DFT results

With MACE-MPA-0 (machine-learned potential), we obtain for CsCl-type MgGd a bulk elastic modulus of 40 GPa.

Calculations on WMoN₂ (P3̄m1, no. 164) with SevenNet-0 (machine-learned potential) yield a bulk elastic modulus of 396 GPa.